Simulation summary

r2SCAN+rVV10 predicts that an unsupported 12-cation-layer ZrO2 (210) slab cleaved from the antipolar Pbca phase (indexed on a 10.1 × 5.3 × 5.1 Å cell, bare) (remark: not checked against measurements) has a surface stress along the cell's 5.08 Å edge (positive if tensile) of -2.61 N/m, a surface stress perpendicular to the cell's 5.08 Å edge (positive if tensile) of 0.62 N/m and a magnitude of the shear surface stress along the cell's 5.08 Å edge of 0.00 N/m.